Relaxed structures from a DFT study of these cases:
- an N dangling bond (backed by three Si) with added F near the interface of Si3N4 on Si(111)
- an N dangling bond (backed by three Si) near the interface of Si3N4 on Si(111)

They can include metastable forms and reference structures, such as a clean host or a free molecule. Learned potentials proposed many of the starting structures, and made any amorphous part.

A periodic cell (FH25N83Si172, net moment 1 μB), relaxed in r2SCAN:
281
Lattice="11.5491 0 0 0 13.3358 0 -0.9832 0.6514 26.3475" pbc="T T T"
Si 1.618 3.389 0.48
Si 7.444 6.496 0.452
Si 11.157 6.673 0.463
Si 3.643 6.921 0.549
Si 1.823 10.172 0.642
Si 3.478 0.183 0.742
Si 11.208 0.303 0.713
Si 5.289 3.591 0.686
Si 5.715 10.21 0.749
Si 9.343 10.227 0.926
Si 9.35 3.373 0.985
Si 7.479 0.161 1.117
Si 1.669 5.689 1.169
Si 11.346 8.997 1.23
Si 7.502 8.845 1.407
Si 5.465 5.752 1.527
Si 3.716 9.091 1.466
Si 1.573 12.39 1.483
Si 3.498 2.379 1.556
Si 7.273 2.457 1.591
Si 9.344 5.655 1.595
Si 5.453 12.412 1.561
Si 11.34 2.406 1.708
Si 9.43 12.417 1.789
Si 1.683 5.689 3.653
Si 11.337 9.008 3.698
Si 3.644 9.045 3.818
Si 7.463 8.975 3.798
Si 3.562 2.383 3.9
Si 7.391 2.41 3.929
Si 5.521 5.741 3.885
Si 9.36 5.708 3.927
Si 1.631 12.388 3.853
Si 5.481 12.411 3.893
Si 11.308 2.377 4.014
Si 9.426 12.388 4.069
Si 1.7 7.901 4.536
Si 3.575 4.616 4.629
Si 11.331 4.627 4.646
Si 9.417 7.947 4.622
Si 7.425 11.246 4.601
Si 3.573 11.267 4.615
Si 1.677 1.252 4.737
Si 5.491 1.288 4.713
Si 9.336 1.3 4.747
Si 7.428 4.617 4.709
Si 5.537 7.949 4.681
Si 11.335 11.202 4.677
Si 1.697 7.901 6.927
Si -0.25 4.603 7.011
Si 3.591 4.594 7.014
Si 5.521 7.948 7.03
Si 9.386 7.934 6.981
Si -0.232 11.265 7.015
Si 3.592 11.268 6.955
Si 7.414 11.273 6.971
Si 1.681 1.266 7.081
Si 5.514 1.286 7.058
Si 9.34 1.278 7.093
Si 7.447 4.609 7.05
Si 1.692 10.136 7.718
Si 9.357 10.17 7.711
Si 1.659 3.506 7.849
Si -0.228 6.82 7.761
Si 3.608 6.803 7.803
Si 7.445 6.835 7.794
Si 5.502 10.18 7.802
Si -0.258 13.507 7.84
Si 3.615 13.466 7.801
Si 5.535 3.51 7.862
Si 9.366 3.495 7.864
Si 7.41 13.484 7.869
Si 1.69 10.17 10.038
Si 9.352 10.172 10.03
Si -0.231 6.808 10.105
Si 7.418 6.821 10.14
Si 3.633 13.456 10.132
Si 1.643 3.511 10.223
Si 5.569 3.504 10.245
Si 9.348 3.47 10.239
Si 3.626 6.774 10.169
Si 5.496 10.182 10.163
Si -0.255 13.544 10.209
Si 7.398 13.477 10.259
Si -0.249 9.069 10.716
Si 3.611 2.356 10.834
Si 3.562 9.015 10.839
Si 7.451 9.058 10.839
Si 9.361 5.731 10.88
Si 1.697 12.386 10.877
Si 9.375 12.36 10.884
Si 1.683 5.747 11.016
Si -0.277 2.435 11.127
Si 5.552 5.717 11.112
Si 5.475 12.355 11.122
Si 7.449 2.344 11.167
Si -0.282 9.076 12.999
Si 3.597 2.349 13.126
Si 3.471 9.036 13.149
Si 9.349 5.801 13.197
Si 7.397 9.077 13.154
Si 9.375 12.336 13.203
Si 1.673 12.441 13.21
Si 1.763 5.802 13.402
Si 7.464 2.301 13.638
Si -0.304 2.565 13.561
Si 5.589 5.726 13.552
Si 5.399 12.315 13.56
Si 9.366 8.047 13.884
Si -0.198 11.25 13.885
Si 1.665 1.356 14.033
Si 5.437 8.084 13.997
Si 7.452 11.241 14.03
Si 3.637 4.477 14.096
Si 1.525 8.061 14.085
Si -0.259 5.041 14.23
Si 3.391 11.112 14.181
Si 9.535 1.056 14.303
Si 5.311 1.219 14.339
Si 7.635 4.657 14.35
H 7.648 11.035 15.496
N 9.677 8.225 15.597
N 5.398 8.688 15.614
N 0.143 11.214 15.616
N 1.954 1.439 15.734
N 3.511 3.885 15.694
H 7.125 2.164 15.772
N -0.553 5.877 15.835
N 1.032 8.426 15.797
N 3.003 10.433 15.806
N 9.838 13.569 15.85
N 8.084 4.822 16.038
H 9.345 9.105 15.981
N 4.776 1.252 16.056
H 6.154 8.348 16.206
Si 3.327 2.246 16.322
Si -0.429 7.621 16.333
Si 1.327 10.102 16.324
H 1.513 0.78 16.386
Si 4.317 9.559 16.63
H -0.301 3.207 16.702
Si 9.705 5.021 16.663
Si -0.593 12.384 16.658
N 7.164 2.267 16.784
N 10.264 3.398 16.854
Si 8.768 13.355 17.205
Si 7.09 3.95 17.264
Si 4.005 4.402 17.29
N 7.048 13.025 17.262
Si 5.953 1.176 17.362
N 5.615 4.629 17.492
H 3.258 7.603 17.512
H 3.495 12.425 17.527
H 8.199 7.924 17.567
H 1.977 5.44 17.694
N 5.234 10.573 17.65
N 9.666 11.895 17.67
N 0.641 13.07 17.693
N 3.69 8.482 17.788
N 3.221 2.885 17.893
N 2.922 5.543 18.048
N 0.978 10.405 18.007
N 10.849 8.153 18.052
Si 6.598 11.532 18.063
H 0.292 0.555 18.184
N 9.55 5.827 18.175
Si 9.631 2.718 18.289
N 9.406 1.041 18.429
Si 9.273 7.458 18.434
N 3.193 12.139 18.452
N 8.155 3.614 18.643
N 7.831 10.391 18.593
Si 1.533 11.951 18.685
N 5.159 1.509 18.961
H 9.951 5.358 18.98
Si 0.106 9.336 19.046
Si 4.431 11.153 19.131
H 0.065 3.64 19.17
Si 9.254 11.217 19.167
Si 4.457 8.374 19.311
N -0.611 2.932 19.434
N 6.153 8.134 19.413
N 5.803 12.135 19.442
H 7.36 1.082 19.521
Si 3.72 2.541 19.462
Si 3.077 5.586 19.763
Si 7.342 9.298 19.767
Si 8.705 0.661 19.945
H 1.473 2.157 19.906
N 8.489 7.788 20.038
N 10.362 10.14 20.01
Si 5.539 13.665 20.136
Si 7.769 4.157 20.189
N 3.738 7.117 20.167
N 4.131 9.809 20.234
N 4.052 4.156 20.271
N 6.604 5.409 20.326
N 1.22 9.016 20.342
N 8.647 12.335 20.349
N 1.463 11.996 20.403
N 2.32 2.025 20.457
Si 6.837 7.017 20.502
N 1.54 6.139 20.554
N 9.266 4.53 20.936
Si 2.248 7.725 20.855
H 9.102 7.874 20.855
Si 10.357 3.16 21.02
N 9.165 1.818 21.155
N 6.742 3.186 21.218
Si 5.491 4.389 21.229
N 4.23 13.437 21.187
N 7.234 9.977 21.31
Si 1.408 10.521 21.351
Si 2.749 12.631 21.526
N 6.619 13.862 21.535
N 0.338 3.925 21.794
Si 10.271 10.079 21.788
F 5.116 11.457 21.811
Si 7.824 11.62 21.835
Si 0.693 5.583 21.92
Si 7.582 1.898 21.959
Si 3.868 9.762 22.061
Si 2.015 1.965 22.186
N 6.53 7.364 22.173
N 2.776 11.027 22.261
N 2.78 8.338 22.39
Si 9.422 5.046 22.523
N 0.213 10.403 22.515
Si 5.469 12.972 22.497
N -0.819 6.187 22.553
Si 6.624 8.98 22.628
N 9.23 11.158 22.628
N 9.661 8.681 22.773
N 2.308 13.671 22.764
N 5.189 4.958 22.882
H 2.66 5.513 23.077
N 0.544 1.926 23.184
N 3.293 2.677 23.241
N 5.119 9.532 23.212
N 8.051 5.514 23.322
N 1.744 5.912 23.281
N 6.777 12.026 23.272
N 9.923 3.606 23.391
Si 6.445 6.105 23.393
Si 0.072 3.529 23.49
N 7.777 1.88 23.657
Si 10.525 7.466 23.668
Si 2.036 7.573 23.763
Si 8.976 9.914 23.808
N 4.907 13.806 23.949
Si 3.268 1.036 23.972
Si 4.379 3.804 23.992
N 7.374 9.508 24.147
N 0.469 8.195 24.157
Si 0.255 9.937 24.172
Si 6.078 10.696 24.157
Si 6.303 1.411 24.503
Si 9.084 2.65 24.559
Si 0.564 1.699 24.88
N 5.554 2.88 24.859
N 10.245 10.169 24.932
Si 8.355 5.697 24.998
H 3.928 8.101 24.969
H 2.088 11.21 24.963
N 9.697 6.86 25.139
N 0.615 3.489 25.161
H 6.26 3.535 25.196
N 6.734 6.442 25.165
N 3.025 7.675 25.17
H 4.953 12.247 25.239
N 10.327 1.461 25.345
H 3.463 5.592 25.29
N 1.204 10.819 25.265
H 10.206 11.127 25.267
N 2.139 0.981 25.365
N 3.896 4.68 25.382
N 5.126 11.259 25.446
N 8.529 4.024 25.588
H 7.568 13.21 25.568
N 7.026 0.689 25.833
H 8.171 11.269 25.843

A periodic cell (FH25N83Si172, charge -1), relaxed in r2SCAN:
281
Lattice="11.5491 0 0 0 13.3358 0 -0.9832 0.6514 26.3475" pbc="T T T"
Si 7.395 6.519 0.479
Si 11.099 6.674 0.477
Si 1.618 3.385 0.569
Si 3.541 6.867 0.647
Si 1.84 10.14 0.629
Si 11.261 0.312 0.717
Si 5.268 3.597 0.722
Si 3.513 0.189 0.774
Si 5.761 10.254 0.764
Si 9.342 10.216 0.929
Si 9.336 3.374 1.058
Si 7.513 0.2 1.151
Si 1.58 5.67 1.267
Si 11.345 8.991 1.255
Si 7.492 8.841 1.44
Si 3.743 9.088 1.429
Si 1.6 12.37 1.459
Si 3.494 2.372 1.611
Si 7.251 2.477 1.639
Si 9.29 5.664 1.62
Si 5.421 5.752 1.56
Si 5.482 12.433 1.591
Si 11.324 2.394 1.752
Si 9.456 12.416 1.777
Si 1.649 5.675 3.718
Si 11.34 8.998 3.715
Si 3.662 9.048 3.795
Si 7.481 8.967 3.826
Si 1.649 12.38 3.837
Si 3.572 2.376 3.945
Si 5.513 5.733 3.912
Si 5.502 12.42 3.918
Si 7.388 2.405 3.969
Si 9.352 5.702 3.953
Si 11.311 2.361 4.053
Si 9.439 12.378 4.063
Si 1.713 7.903 4.538
Si 9.423 7.935 4.645
Si 7.437 11.241 4.608
Si 3.586 11.262 4.606
Si 3.565 4.608 4.654
Si 7.418 4.612 4.734
Si 11.306 4.608 4.689
Si 5.538 7.946 4.682
Si 11.349 11.201 4.665
Si 1.681 1.234 4.752
Si 5.494 1.283 4.754
Si 9.335 1.285 4.761
Si 1.707 7.905 6.931
Si 3.601 11.267 6.949
Si -0.254 4.592 7.045
Si 3.593 4.588 7.033
Si 5.525 7.947 7.03
Si 9.401 7.928 6.998
Si -0.215 11.266 7.002
Si 7.429 11.271 6.978
Si 1.69 1.254 7.096
Si 5.522 1.278 7.091
Si 9.345 1.265 7.107
Si 7.448 4.6 7.071
Si 1.699 10.14 7.713
Si 9.377 10.171 7.694
Si -0.217 6.815 7.77
Si 3.612 6.798 7.8
Si 7.447 6.829 7.786
Si 5.507 10.18 7.793
Si -0.252 13.499 7.845
Si 3.618 13.455 7.816
Si 1.662 3.494 7.86
Si 5.534 3.501 7.881
Si 9.361 3.48 7.883
Si 7.415 13.475 7.887
Si 1.699 10.175 10.032
Si 9.386 10.179 10.006
Si -0.216 6.805 10.112
Si 7.427 6.814 10.127
Si 3.642 13.447 10.147
Si 1.657 3.504 10.234
Si 3.633 6.771 10.162
Si 5.505 10.182 10.153
Si -0.242 13.539 10.214
Si 5.574 3.493 10.26
Si 9.353 3.459 10.255
Si 7.409 13.47 10.277
Si -0.235 9.066 10.713
Si 3.562 9.011 10.812
Si 7.478 9.064 10.769
Si 3.616 2.342 10.854
Si 9.364 5.726 10.862
Si 1.702 12.384 10.89
Si 9.387 12.354 10.882
Si 1.695 5.741 11.017
Si -0.265 2.428 11.126
Si 5.555 5.709 11.095
Si 5.482 12.346 11.132
Si 7.451 2.335 11.185
Si -0.257 9.071 13
Si 3.468 9.024 13.117
Si 7.446 9.085 13.064
Si 3.608 2.332 13.152
Si 9.355 5.796 13.177
Si 9.393 12.334 13.2
Si 1.679 12.445 13.227
Si 1.781 5.793 13.405
Si 5.593 5.718 13.528
Si -0.286 2.567 13.556
Si 5.402 12.29 13.573
Si 7.473 2.293 13.661
Si 9.377 8.041 13.851
Si 5.482 8.087 13.862
Si -0.188 11.242 13.89
Si 7.463 11.227 14.001
Si 1.667 1.356 14.066
Si 3.643 4.468 14.099
Si 1.533 8.044 14.087
Si -0.254 5.03 14.19
Si 3.383 11.092 14.168
Si 9.546 1.065 14.275
Si 7.622 4.662 14.328
Si 5.312 1.185 14.36
N 5.551 8.849 15.399
H 7.684 11.001 15.463
N 9.656 8.235 15.572
N 0.166 11.212 15.626
N 3.538 3.886 15.704
N 1.956 1.46 15.775
H 6.975 2.26 15.784
N -0.578 5.886 15.777
N 1.009 8.412 15.796
N 2.991 10.364 15.773
N 9.87 13.587 15.823
H 6.432 8.753 15.896
H 9.353 9.136 15.935
N 8.043 4.875 16.024
N 4.769 1.221 16.085
Si 3.353 2.257 16.336
Si -0.455 7.618 16.31
Si 1.335 10.077 16.33
H 1.477 0.845 16.44
Si 4.411 9.548 16.477
Si 9.681 5.036 16.588
Si -0.586 12.384 16.644
H -0.367 3.202 16.654
N 7.08 2.349 16.794
N 10.191 3.397 16.762
H 4.502 7.375 17.086
N 7.077 13.083 17.233
Si 8.785 13.376 17.157
Si 7.04 4.03 17.259
Si 3.98 4.436 17.307
N 5.249 10.793 17.277
Si 5.953 1.183 17.391
H 3.316 12.886 17.431
N 5.587 4.756 17.49
H 8.113 7.801 17.478
N 4.03 8.191 17.47
N 9.639 11.901 17.609
H 2.683 6.404 17.69
N 0.574 13.059 17.761
N 3.314 2.887 17.916
Si 6.618 11.54 17.917
N 10.786 8.183 18.043
N 0.999 10.388 18.028
N 2.847 5.484 18.09
N 9.592 5.815 18.121
Si 9.569 2.772 18.227
H 0.157 0.51 18.256
N 3.155 12.404 18.305
N 9.372 1.088 18.376
Si 9.217 7.431 18.355
N 7.807 10.359 18.473
N 8.096 3.66 18.642
Si 4.346 11.242 18.737
Si 1.569 11.954 18.689
H 10.299 5.477 18.767
N 5.164 1.432 19.062
H 0.151 3.509 19.064
Si 0.069 9.343 19.058
Si 9.205 11.213 19.085
Si 4.334 8.455 19.151
N -0.672 2.994 19.345
N 5.804 12.03 19.346
Si 3.778 2.563 19.488
N 6.048 8.193 19.456
N 3.7 9.947 19.467
H 7.347 1.119 19.574
Si 7.301 9.299 19.675
Si 3.037 5.616 19.778
Si 8.715 0.677 19.891
N 8.425 7.766 19.942
H 1.838 1.36 20.002
N 10.319 10.206 19.999
N 3.625 7.213 20.107
Si 7.699 4.162 20.197
N 8.599 12.341 20.235
Si 5.576 13.49 20.151
N 4.017 4.174 20.313
N 6.55 5.429 20.386
N 1.123 8.965 20.397
N 1.56 11.948 20.439
N 2.46 1.983 20.512
Si 6.755 7.057 20.506
N 1.507 6.142 20.625
H 9.118 7.811 20.691
Si 10.342 3.195 20.927
Si 2.191 7.714 20.912
N 9.168 4.473 20.989
N 9.195 1.805 21.131
N 6.676 3.139 21.23
N 7.459 9.973 21.216
Si 5.451 4.399 21.275
Si 1.396 10.441 21.335
N 4.377 13.015 21.28
F 4.804 9.226 21.634
Si 2.825 12.411 21.642
N 6.743 13.705 21.604
N 0.174 3.97 21.733
Si 7.633 11.708 21.701
Si 0.471 5.616 21.834
Si 10.118 10.311 21.769
Si 7.632 1.891 21.95
Si 2.138 1.928 22.222
N 6.694 7.435 22.222
N 2.78 10.792 22.302
N 10.513 6.341 22.423
N 0.105 10.449 22.476
Si 9.36 5.027 22.556
N 2.563 8.089 22.575
Si 7.519 8.868 22.57
Si 5.465 13.039 22.606
N 9.06 11.427 22.663
N 9.364 8.862 22.834
Si 3.704 9.415 22.772
N 2.441 13.626 22.789
N 5.156 5.042 22.895
N 6.267 11.623 22.954
N 0.697 2.078 23.205
N 3.388 2.689 23.245
H 2.237 5.25 23.317
N 7.98 5.431 23.382
N 1.32 5.694 23.402
Si 6.434 6.165 23.425
Si 0.179 3.702 23.528
N 10.013 3.752 23.551
N 7.86 1.925 23.652
Si 10.297 7.526 23.656
Si 1.723 7.381 23.906
N 5.025 0.623 23.972
Si 3.346 1.058 24.034
Si 4.407 3.872 24.02
Si 8.874 10.305 23.974
N 0.234 8.226 24.133
N 7.329 9.589 24.136
Si 0.213 9.981 24.137
N 4.543 9.388 24.178
Si 5.801 10.48 24.213
Si 6.392 1.57 24.537
Si 9.166 2.709 24.608
Si 0.644 1.787 24.901
N 5.636 3.02 24.877
N 10.264 10.387 24.92
Si 8.293 5.652 25.049
H 3.58 8.056 24.985
H 2.23 10.868 25.014
N 9.602 6.856 25.144
N 0.674 3.514 25.249
H 6.308 3.69 25.246
N 6.699 6.454 25.197
N 1.25 10.737 25.241
N 10.389 1.491 25.345
H 3.426 5.609 25.343
N 2.757 7.467 25.256
H 10.348 11.312 25.331
N 2.207 1.022 25.388
N 3.858 4.689 25.414
N 5.402 11.431 25.574
H 5.755 12.379 25.598
H 7.803 13.464 25.615
N 8.496 4.006 25.662
H 8.186 11.255 25.812
N 7.073 0.786 25.852

A periodic cell (FH25N83Si172, charge -1), relaxed in r2SCAN:
281
Lattice="11.5491 0 0 0 13.3358 0 -0.9832 0.6514 26.3475" pbc="T T T"
Si 7.451 6.504 0.428
Si 11.158 6.687 0.445
Si 1.685 3.372 0.496
Si 3.614 6.916 0.544
Si 1.761 10.181 0.63
Si 5.318 3.597 0.706
Si 5.651 10.214 0.67
Si 3.58 0.164 0.771
Si 11.316 0.319 0.75
Si 9.304 10.254 0.928
Si 9.395 3.425 1.078
Si 7.577 0.202 1.177
Si 1.656 5.681 1.171
Si 11.299 9.006 1.241
Si 7.455 8.864 1.342
Si 3.666 9.098 1.427
Si 5.458 5.769 1.505
Si 1.642 12.392 1.496
Si 5.545 12.403 1.544
Si 3.539 2.366 1.582
Si 7.299 2.491 1.638
Si 9.34 5.702 1.616
Si 11.378 2.416 1.743
Si 9.504 12.42 1.827
Si 1.68 5.697 3.656
Si 11.328 9.024 3.708
Si 7.445 8.994 3.76
Si 3.634 9.06 3.792
Si 3.585 2.391 3.922
Si 9.362 5.746 3.943
Si 5.523 5.76 3.871
Si 1.66 12.402 3.866
Si 5.518 12.419 3.885
Si 7.411 2.432 3.967
Si 11.334 2.389 4.045
Si 9.454 12.391 4.102
Si 1.693 7.912 4.527
Si 3.578 4.63 4.623
Si 11.325 4.645 4.649
Si 9.395 7.978 4.623
Si 7.441 11.25 4.603
Si 3.597 11.277 4.604
Si 5.508 1.294 4.723
Si 7.427 4.646 4.716
Si 5.525 7.966 4.659
Si 11.36 11.212 4.696
Si 1.696 1.262 4.756
Si 9.354 1.309 4.76
Si 1.693 7.917 6.924
Si 3.601 11.28 6.949
Si -0.255 4.624 7.009
Si 3.588 4.613 7.013
Si 5.511 7.963 7.014
Si 9.372 7.96 6.987
Si -0.221 11.273 7.034
Si 7.417 11.28 6.976
Si 1.687 1.277 7.096
Si 5.518 1.296 7.069
Si 9.346 1.288 7.103
Si 7.441 4.632 7.056
Si 1.701 10.146 7.723
Si 9.355 10.187 7.724
Si 1.649 3.523 7.839
Si -0.241 6.84 7.754
Si 3.6 6.819 7.801
Si 7.428 6.855 7.795
Si 5.499 10.187 7.798
Si -0.256 13.517 7.848
Si 3.615 13.472 7.805
Si 5.528 3.526 7.862
Si 9.36 3.51 7.855
Si 7.41 13.492 7.867
Si 1.689 10.178 10.046
Si 9.34 10.186 10.045
Si -0.245 6.825 10.102
Si 7.398 6.836 10.144
Si 3.623 13.466 10.134
Si 1.626 3.53 10.21
Si 5.553 3.526 10.248
Si 9.341 3.485 10.226
Si 3.615 6.793 10.174
Si 5.484 10.187 10.16
Si -0.26 13.551 10.216
Si 7.391 13.484 10.257
Si -0.261 9.083 10.714
Si 3.587 2.372 10.808
Si 7.429 9.069 10.846
Si 9.341 5.743 10.864
Si 3.551 9.026 10.863
Si 1.687 12.392 10.881
Si 9.363 12.374 10.891
Si 1.668 5.761 11.008
Si -0.292 2.444 11.116
Si 7.438 2.357 11.137
Si 5.53 5.737 11.131
Si 5.462 12.357 11.11
Si -0.301 9.085 12.999
Si 3.552 2.372 13.095
Si 9.326 5.806 13.18
Si 3.452 9.049 13.182
Si 7.367 9.091 13.163
Si 1.651 12.442 13.216
Si 9.359 12.352 13.211
Si 1.746 5.809 13.398
Si 5.375 12.319 13.542
Si 7.442 2.322 13.594
Si -0.325 2.566 13.553
Si 5.557 5.754 13.59
Si 9.335 8.049 13.858
Si -0.226 11.253 13.888
Si 1.633 1.353 14.022
Si 7.428 11.257 14.023
Si 3.602 4.479 14.102
Si 1.494 8.062 14.083
Si 5.41 8.124 14.061
Si 5.284 1.242 14.235
Si -0.283 5.028 14.188
Si 3.358 11.123 14.207
Si 9.502 1.069 14.308
Si 7.6 4.666 14.333
H 7.62 11.053 15.487
N 9.639 8.208 15.574
N 0.112 11.22 15.625
N 1.915 1.413 15.732
H 7.291 2.146 15.702
N 3.461 3.861 15.694
N 5.388 8.8 15.662
N -0.575 5.848 15.807
N 0.99 8.42 15.8
N 2.954 10.456 15.849
N 4.752 1.26 15.941
N 9.796 13.592 15.877
N 8.061 4.805 16.026
H 9.317 9.089 15.965
H 6.185 8.525 16.233
Si 3.296 2.217 16.31
Si -0.472 7.593 16.305
Si 1.275 10.095 16.342
H 1.506 0.722 16.366
H -0.362 3.113 16.605
Si 9.69 4.973 16.615
N 7.197 2.22 16.712
Si 4.263 9.602 16.7
Si 10.907 12.382 16.66
N 10.21 3.328 16.77
Si 5.939 1.143 17.194
Si 7.088 3.898 17.243
N 6.984 12.979 17.247
Si 8.702 13.319 17.212
Si 3.999 4.337 17.285
N 5.61 4.559 17.472
H 3.245 7.586 17.501
H 8.125 7.769 17.514
H 3.325 12.215 17.528
N 9.603 11.852 17.622
H 1.998 5.382 17.736
N 3.629 8.476 17.81
N 5.126 10.603 17.787
N 0.568 13.026 17.754
N 3.212 2.828 17.902
N 10.772 8.103 18.023
N 0.893 10.365 18.035
N 2.953 5.483 18.063
N 9.563 5.747 18.148
Si 6.524 11.518 18.116
H 0.307 0.572 18.186
Si 9.599 2.668 18.23
Si 9.215 7.367 18.394
N 9.271 1.014 18.472
N 7.756 10.335 18.538
N 3.095 12.112 18.509
N 8.15 3.564 18.631
N 5.194 1.481 18.735
Si 1.439 11.898 18.754
H 0.132 3.549 18.922
H 10.138 5.351 18.884
Si -0.005 9.275 19.034
Si 9.187 11.149 19.099
N -0.56 2.901 19.281
Si 4.416 8.347 19.323
Si 4.352 11.227 19.315
N 6.102 8.049 19.39
Si 3.82 2.439 19.451
N 5.823 12.157 19.562
Si 7.284 9.235 19.724
H 7.288 1.006 19.767
Si 3.141 5.489 19.771
H 1.57 2.117 19.96
N 8.447 7.719 19.986
N 10.25 10.075 19.995
Si 5.774 13.824 19.963
Si 8.801 0.595 20.055
Si 7.848 4.087 20.203
N 3.706 7.067 20.157
N 4.141 4.062 20.276
N 1.091 8.882 20.333
N 4.062 9.756 20.295
N 8.63 12.272 20.255
N 6.66 5.309 20.368
N 2.429 1.9 20.46
N 1.533 6.012 20.498
Si 6.818 6.941 20.485
N 1.284 11.853 20.495
Si 2.166 7.594 20.786
H 9.072 7.803 20.793
F 3.831 12.22 20.833
Si 10.511 3.161 20.883
N 9.352 4.454 20.936
N 9.42 1.785 21.17
N 7.157 9.947 21.228
N 5.007 1 21.318
N 6.928 3.067 21.282
Si 5.591 4.235 21.268
Si 1.182 10.321 21.371
N 0.358 3.88 21.733
Si 2.481 12.309 21.715
Si 10.011 10.102 21.784
Si 7.625 11.801 21.766
Si 0.629 5.548 21.851
Si 3.658 9.53 22.041
Si 7.933 1.886 22.116
N 7.42 13.6 22.068
Si 2.263 1.881 22.189
N 6.545 7.327 22.153
N 10.688 6.261 22.422
N 2.629 8.125 22.352
N 2.535 10.751 22.402
Si 9.495 5.004 22.526
Si 6.537 8.976 22.532
N -0.029 10.382 22.505
Si 5.742 13.452 22.532
N 8.977 11.202 22.637
N 2.699 13.597 22.731
N 9.462 8.699 22.794
N 6.068 11.804 22.775
N 5.261 4.908 22.874
N 4.944 9.377 23.093
N 0.784 1.905 23.18
H 2.497 5.369 23.196
N 3.434 2.663 23.291
N 8.104 5.457 23.323
N 1.573 5.788 23.311
Si 6.504 6.076 23.368
Si 0.267 3.53 23.477
N 10.136 3.74 23.544
Si 10.413 7.489 23.605
N 7.991 2.131 23.796
Si 1.879 7.482 23.771
Si 8.766 9.96 23.815
Si 4.471 3.837 24.036
Si 5.705 10.661 23.965
N 5.189 0.688 24.098
Si 3.501 1.055 24.053
N 0.356 8.199 24.125
N 7.136 9.621 24.08
Si 0.087 9.929 24.167
Si 6.535 1.668 24.647
Si 9.305 2.79 24.698
Si 0.75 1.704 24.897
H 3.841 7.919 24.883
N 10.076 10.166 24.917
H 1.98 11.113 24.927
N 5.717 3.088 24.986
Si 8.393 5.703 25
N 6.762 6.426 25.142
N 9.686 6.884 25.118
N 2.904 7.615 25.142
N 0.808 3.456 25.174
N 1.055 10.832 25.233
H 4.913 12.293 25.203
H 6.361 3.824 25.269
H 3.3 5.506 25.327
H 10.067 11.104 25.302
N 4.885 11.276 25.319
N 2.307 0.935 25.371
N 10.502 1.507 25.392
N 3.887 4.685 25.398
H 7.821 13.413 25.636
N 8.649 4.108 25.697
N 7.251 0.862 25.927
H 8.107 11.334 25.854
